Calculated properties

Within PBEsol, Cu8 Sc1 Si8 U3 (I4mm) (ε_biax = +4.5% in the (001) plane) is found to have a cell volume per atom of 15.5 Å3/atom.
Within AM05, Ag1 K5 O2 Se1 (P4/mmm) (with the lattice vectors of K5AgO2Po) is found to have an effective mass of electrons of 0.49 m_e.